Calculated properties

## gas-phase ion-pair formation e⁻ + Zr(vinyl)(NMe2)3 → Zr(NMe2)3⁺ + C2H3⁻ + e⁻
r2SCAN-D4//ωB97X-D3(BJ) results
remark: not checked against measurements
thermochemical threshold at 0 K: 7.99 eV

## amorphous oxide of In and Zn in the atomic ratio 1:2, Zn atom (with a share of the trapped electrons; neighbours O at 1.96, 1.99 and 2.02 Å; nearest metal Zn at 2.49 Å; 4.01 Å from the defect) at interstitial H (charge -1; as a hydroxyl; nearest metals Zn at 2.5 Å, Zn at 2.6 Å, Zn at 2.6 Å, In at 2.7 Å and In at 2.7 Å)
HSE06 on r2SCAN geometries results
remark: such values missed their lab check; a learned potential made the glass; it may ionize in a larger cell; metals trap two of the electrons, and in HSE06 such forms are almost never as stable as charge +1; includes a lasting rearrangement of the glass
⁶⁷Zn quadrupolar coupling constant C_Q: -14.2 MHz
EFG asymmetry parameter η: 0.70

## a-La₂Hf₂O₇, reaction La-O + NH3 → La-NH2 + H-O of one molecule with one La-O bond, attack at La in 8-fold O coordination, breaking a typical 2.55 Å bond to O, which has 1 Hf and 3 La nearest neighbors and bond angles of 101°, 111° and 115° with that bond
rev-vdW-DF2 on r2SCAN+rVV10 geometries results
remark: the same calculation in r2SCAN+rVV10 missed its lab check on reaction energies; a learned potential made the glass; other bonds change too; the search is unsure in glasses with a metal; the attacked bond doesn't fully break; includes a lasting rearrangement of the glass
energy of the product minus that of the free molecule plus the empty glass: 1.37 eV

## amorphous In-Zn oxide (In:Zn = 1:5), Zn atom (bonded to 4 O; 3.84 Å from the defect) (the lower in coupling of 2 such) at interstitial H (charge -1; as a hydroxyl; nearest metals Zn at 2.0 Å, Zn at 2.3 Å, Zn at 2.5 Å, Zn at 2.5 Å and Zn at 2.8 Å)
DFT-r2SCAN results
remark: such values missed their lab check; a learned potential made the glass; it may ionize in a larger cell; metals trap two of the electrons, and in HSE06 such forms are almost never as stable as charge +1
⁶⁷Zn quadrupolar coupling constant C_Q: 13.7 MHz
EFG asymmetry parameter η: 0.57

## the aqueous cleavage of the Si-O bond of Si(CH3)(OH)2-OSi(OH)3 (a cluster model of a low-k organosilicate) by two HF, 3 further explicit waters, etchant at 1 mol/L, its parts already together, associative path
LC-ωPBE-D3(BJ)/SMD//B3LYP-D4 results
remark: this method missed its lab check
G_rel of the reactant complex (RC) at 25 °C, with the infinitely separated reactants set to zero: 18.5 kJ mol⁻¹
relative Gibbs energy of TS1 (Si-F formation, 25 °C, separated reactants taken as zero): 70.1 kJ mol⁻¹
ΔG(separated reactants → intermediate adduct) at 25 °C: 61.3 kJ mol⁻¹
Gibbs free energy of the product complex relative to the separated reactants at 25 °C: 14.0 kJ mol⁻¹

## Al(CH3CH(CH2)CH3)3 adsorbed on Al/Sc-terminated Al3Sc(111) precovered with 2.0 (MeCp) per nm², slab cell with a surface area of 2.03 nm²
rev-vdW-DF2 results
net atoms-in-molecules (AIM) charge of the adsorbate: -0.33 e
change in surface work function after adsorption: 0.04 eV
highest harmonic vibrational frequency of the adsorbate: 3016 cm-1

## (-111) HfF₄ surface, ligand transfer F* + AlCl(CH3)2 → Cl* + AlF(CH3)2, which hands Cl to a top Hf atom (originally bonded to 6 F), 1.78 nm² slab cell
r2SCAN+rVV10 results
remark: not checked against measurements
reactant adsorption energy before reaction (negative means binding): -1.75 eV
reaction energy ΔE = E(separated products) − E(separated reactants): -0.01 eV
reaction energy to the adsorbed products, referenced to the separated reactants, excluding desorption: -1.74 eV
energy change on desorption of the gaseous product: 1.73 eV

## SiHCl₂NH₂ + NH₃ → SiCl₂(NH₂)₂ + H₂ (gas-phase protonolysis)
ωB97X-D3(BJ) results
entropy of the singlet transition state relative to the separated reactants at 298 K and 1 bar: -166.6 J/(mol K)
ΔZPE‡ (singlet, relative to separated reactants): -0.8 kJ mol⁻¹

## reaction Sc(Me-amd)3(g) + SiH3Cl(g) → ScSi(s) + 3 C2H4(g) + 6 HCN(g) + 11/2 H2(g) + HCl(g), Me-amd: N,N'-dimethylacetamidinate
RPBE//rev-vdW-DF2 results
remark: this method missed its lab check, putting depositions too far uphill
electronic energy of reaction: 12.62 eV
ΔG at 200 °C with each gas at 1 bar: 1.81 eV
ΔG at 300 °C with each gas at 1 bar: -0.09 eV
ΔG at 400 °C with each gas at 1 bar: -1.99 eV

## N adatom on hydroxylated monoclinic ZrO₂(001) with 7.5 bridging OH per nm², 0.93/nm² coverage
RPBE-D3//r2SCAN+rVV10 results
remark: not checked against measurements; a bond of the surface opens
adsorbate binding energy Eb (more negative = stronger binding): -1.77 eV
ΔE_ads relative to ½ N₂(g): 3.28 eV

## diffusion of the pair of substitutional Al and a vacancy on Ti sites along the Σ3 (111)[1-10] symmetric tilt grain boundary in rock-salt TiN
DFT-r2SCAN results
remark: not checked against measurements
E_seg relative to the same defect in bulk TiN (negative = bound): 0.07 eV

## amorphous In-Ga-Zn-O (In:Ga:Zn = 2:3:1), O atom (bonded to 1 In, 2 Ga and 1 Zn; 3.27 Å from the defect) at interstitial H (charge -1; as a hydroxyl; nearest metals Zn at 2.2 Å, In at 2.4 Å, In at 2.6 Å, In at 2.8 Å and Ga at 3.3 Å)
DFT-r2SCAN results
remark: not checked against measurements; a learned potential made the glass; metals trap two of the electrons, and in HSE06 such forms are almost never as stable as charge +1; without the cell's charged background, about 0.2 eV higher per unit of positive charge; with the core hole its sign may differ
initial-state O 1s core-level binding energy shift relative to the O average in the defect-free film: 0.06 eV
initial-state O 1s core-level shift (CLS) from the same atom's binding energy in the pristine structure: 0.10 eV

## Si₂H₆* → SiH₃SiH₂* + H* on Cl-precovered, Si-terminated NiSi₂(111) (9.5 Cl/nm²), slab cell with a surface area of 1.15 nm²
RPBE//rev-vdW-DF2 results
remark: the surface itself rearranges; the layer rearranges into a higher form than its reference, and a lower one may exist; it binds differently on the clean surface
transition-state energy relative to that on the clean surface, both referenced to the gas phase: 1.86 eV

## C-doped Σ5 (001) twist grain boundary of bcc W, interstitial site, solute coverage 1.0 atoms/nm²
DFT-r2SCAN results
minimum C–W separation: 2.16 angstrom
Bader-analysis charge state of the carbon solute (negative = electrons gained): -1.63 e
expansion normal to the boundary relative to the clean boundary: 0.02 angstrom

## F in the Σ = 5 (310) symmetric tilt boundary of fcc Al, tilt axis [001], sitting substitutionally on Al positions, solute excess counted as 0.99 solute atoms per nm²
PBEsol + Landauer transport results
remark: the same calculation in r2SCAN missed its lab check on pure metals' clean boundaries; may not be converged
RA_doped − RA_clean: 0.069 fΩ m²
resistance–area product (RA): 0.387 fΩ m²
mean electron reflection probability: 37.0 %
G/A (Landauer): 0.9551 ×10¹⁵ S/m²

## diffusion of the Cu vacancy along the coincidence interface of Al-terminated θ-CuAl2(001) with Ta-terminated WC-type TaN(0001), matched at 3:15 surface cells, rotated by 15°, TaN strained by 0.1% and -3.7%
DFT-r2SCAN results
remark: this method missed its lab check; an idealized interface
E_seg relative to the same defect in bulk CuAl₂ (negative = bound): -0.70 eV